Simulation summary

* hafnium germanate (HfGeO$_{4}$) in C2/m: SevenNet-0 (machine-learned potential) formation energy from the elements -2.57 eV/atom
* Cs$_{5}$HBr$_{3}$F in Cm: r²SCAN+D3(BJ)-ATM+SOC (remark: doubtful: it includes the strain energy of another functional's geometry) formation energy from the elements -1.90 eV/atom